* TeS2 (tellurium disulfide) (P4_12_12): r2SCAN average volume per atom 27.8 Å^3/atom